DFT results

Crystal	Symmetry	System	Functional	Remark	γ_surf [J/m2]
MoMn3B4	Pm	(101) surface	r2SCAN	-	2.73
Y8CN3 (01-15) surface	R-3m, rhombohedral	-	r2SCAN+rVV10	-	1.32
CaIn2O4 (calcium indium oxide)	Fd-3m, cubic	(3 1 1) slab	r2SCAN	-	1.32
dolomite calcium magnesium dicarbonate (10-17) surface	R-3, rhombohedral	-	r2SCAN	-	0.73
Sr3Ir(CN)3	P63/m	(11-20) surface	r2SCAN	-	0.64
Nb2C (niobium hemicarbide)	Pbcn, orthorhombic	(1 2 1) slab	r2SCAN	-	2.82
BaLaCuO2(BO3)	P4bm, tetragonal	(1 1 2) slab	r2SCAN	may be polar	1.04
GaMoF6 (2-1-16) surface	R-3, rhombohedral	-	r2SCAN+U	-	0.97
CaCuIn2	Cmcm	(130) surface	PBEsol	-	0.83
PtO	P42/mmc	(101) surface	r2SCAN	-	1.15
Ge2Te3	P-3m1	(01-12) surface	r2SCAN+rVV10	-	0.36
1T-lithium titanium disulfide (10-11) surface	P-3m1, trigonal	-	r2SCAN+rVV10	-	0.76
Mn3Zn11 (0 0 1) surface	Cmmm, orthorhombic	-	r2SCAN	-	1.39
GdPt3Si (1 1 0) surface	P4mm, tetragonal	-	r2SCAN+rVV10	-	1.82
defect chalcopyrite manganese selenogallate (1 0 0) surface	-	-	r2SCAN+rVV10	-	0.69
Li5Ni3N3	P-62m	(11-20) surface, no spin	r2SCAN	-	0.54
CdSiN2 (2 1 0) surface	Pna2_1, orthorhombic	-	r2SCAN	-	1.82
Zn4Se3S (11-23) surface	R3m, rhombohedral	-	r2SCAN+rVV10	-	0.73
AcIr2In2 (1 1 2) surface	P4/nmm, tetragonal	-	r2SCAN+rVV10	-	1.30
Fe12As5 (20-25) surface	R32, rhombohedral	-	r2SCAN+rVV10	-	1.52
YAl2	Fd-3m	(100) surface	r2SCAN	-	1.47
SbAsTe3 (4 0 1) surface	C2/m, monoclinic	-	r2SCAN+rVV10	-	0.23
CsIn5S8 (2 0 1) surface	C2/m, monoclinic	-	r2SCAN	-	0.22
Fe3Ni (21-30) surface	P6_3/mmc, hexagonal	-	r2SCAN	-	2.23